{"compound": "NiAu6Al", "space_group": "P4/mmm", "method": "r²SCAN", "D(E) averaged from about 0.4 eV below to about 0.4 eV above EF [states/eV per atom]": 0.450}
{"compound": "Heusler HfCo2Sn", "method": "r²SCAN", "D(E) averaged from about 0.4 eV below to about 0.4 eV above EF [states/eV per atom]": 0.203, "degree of spin polarisation around EF [%]": 80.14, "largest local magnetic moment (spin contribution) [μB]": 1.195}
{"compound": "YMnFeSi2", "space_group": "F222", "method": "r²SCAN", "D(E) averaged from about 0.4 eV below to about 0.4 eV above EF [states/eV per atom]": 0.516, "degree of spin polarisation around EF [%]": -27.31, "largest local magnetic moment (spin contribution) [μB]": 2.540}
{"compound": "Mn3GaVSe8", "space_group": "R3m", "system": "-1% biaxial strain in the (0001) plane", "method": "r²SCAN", "remark": "doubtful", "D(E) averaged from about 0.4 eV below to about 0.4 eV above EF [states/eV per atom]": 0.267, "degree of spin polarisation around EF [%]": 49.92, "largest local magnetic moment (spin contribution) [μB]": 2.960}
{"compound": "Ru4Rh2NiAl7", "space_group": "C2/m", "method": "HISS", "D(E) averaged from about 0.4 eV below to about 0.4 eV above EF [states/eV per atom]": 0.184}
{"compound": "Y6AgIn5", "space_group": "Cmmm", "method": "PBEsol", "D(E) averaged from about 0.4 eV below to about 0.4 eV above EF [states/eV per atom]": 0.660}
{"compound": "Ni6CuAgGa4", "space_group": "I4/mmm", "system": "+3% biaxial strain in the (100) plane", "method": "HSE06", "D(E) averaged from about 0.4 eV below to about 0.4 eV above EF [states/eV per atom]": 0.335, "strain energy [meV/atom]": 15.81, "average in-plane normal stress (+ tensile, − compressive) [GPa]": 6.380}
{"compound": "Mg4Cd2STe5", "space_group": "P3m1", "method": "LDA", "D(E) averaged from about 0.4 eV below to about 0.4 eV above EF [states/eV per atom]": 0.204}
{"compound": "FePt3", "space_group": "P4/mmm", "method": "HSE06", "D(E) averaged from about 0.4 eV below to about 0.4 eV above EF [states/eV per atom]": 0.480, "largest local magnetic moment (spin contribution) [μB]": 3.887, "measured": "FePt3 (phase not stated): ordered moment 3.3 μB (for Fe)"}
{"compound": "ReW3O12", "space_group": "Im-3m", "system": "on the lattice of U3ReO12", "method": "r²SCAN", "D(E) averaged from about 0.4 eV below to about 0.4 eV above EF [states/eV per atom]": 0.173}
{"compound": "CuIn2S4", "space_group": "P63mc", "method": "PBEsol+D3(BJ)", "D(E) averaged from about 0.4 eV below to about 0.4 eV above EF [states/eV per atom]": 0.480, "largest local magnetic moment (spin contribution) [μB]": 0.000}
{"compound": "Ta3FeCo7Sn", "space_group": "R3m", "method": "SCAN+rVV10", "D(E) averaged from about 0.4 eV below to about 0.4 eV above EF [states/eV per atom]": 0.994, "degree of spin polarisation around EF [%]": -15.36, "largest local magnetic moment (spin contribution) [μB]": 2.145}